DFT results

According to r2SCAN, MnFe4SiB2 (space group I4/mcm) has a G-modulus of 127 GPa and an elastic modulus of 316 GPa.

According to r2SCAN+rVV10, the (101) surface plane of MgHgTe2 (space group I-42d, tetragonal) has a surface formation energy of 0.4 J/m^2.